DFT results

Crystal  Space group  Functional  Result  experiment
Ca3Mn2N2F4  Pmmn  r²SCAN  density 3.72 g/cm³; energy above competing phases 28 meV/atom; cohesive energy 5.00 eV/atom  -
Cu5Rh3O8  R-3m  r²SCAN  density 6.83 g/cm³; energy above competing phases 17 meV/atom; cohesive energy 4.42 eV/atom; states at Fermi level 0.16 per eV per atom  -
Mn2Ni2SbAs  P-4m2  r²SCAN  density 7.39 g/cm³; energy above competing phases 19 meV/atom; cohesive energy 3.91 eV/atom; states at Fermi level 0.30 per eV per atom  -
Tl2HgSnSe4  I-42m  r²SCAN  density 7.48 g/cm³; energy above competing phases -8 meV/atom  density 7.7871 g/cm³ (tetragonal, X-ray density)
BaMg2As2  I4/mmm  r²SCAN  density 4.31 g/cm³; energy above competing phases 35 meV/atom; cohesive energy 3.36 eV/atom  -
SbAsTeSe2  P1  r2SCAN+D4  density 5.30 g/cm³  -
CsLaCdTe3  Cmcm  r²SCAN  density 5.18 g/cm³; energy above competing phases -21 meV/atom; cohesive energy 3.47 eV/atom  density 5.404 g/cm³ (orthorhombic, calculated from X-ray cell)
potassium tetrabromomercurate(II)  Fd-3m  r²SCAN  density 3.78 g/cm³; energy above competing phases 39 meV/atom; cohesive energy 2.41 eV/atom  -
RhCd2  P4/mmm  r²SCAN  density 8.76 g/cm³; energy above competing phases -66 meV/atom; cohesive energy 2.72 eV/atom; states at Fermi level 0.30 per eV per atom  -
rock-salt RbF  Fm-3m  r²SCAN  density 3.88 g/cm³; energy above competing phases -527 meV/atom; cohesive energy 3.68 eV/atom  density 3.86 g/cm³ (halite type), cohesive energy 3.68 eV per atom
elpasolite Cs2NaBiF6  -  r2SCAN+rVV10  density 5.43 g/cm³; energy above competing phases -37 meV/atom; cohesive energy 3.97 eV/atom  -
YPtSi  P-6m2  r²SCAN  density 9.07 g/cm³; cohesive energy 6.08 eV/atom; states at Fermi level 0.53 per eV per atom  -
In2Ga3P3S3  Pmm2  r²SCAN  density 4.09 g/cm³; energy above competing phases 32 meV/atom; cohesive energy 3.54 eV/atom  -
TlSnIrBr6  R3  vdW-DF-cx  density 6.40 g/cm³; energy above competing phases 41 meV/atom  -
SrMgGeSe4  Ama2  PBE  density 4.18 g/cm³; energy above competing phases -10 meV/atom; cohesive energy 3.56 eV/atom  -
CrWBr6  P-31m  r2SCAN+rVV10  density 5.28 g/cm³; cohesive energy 3.37 eV/atom  -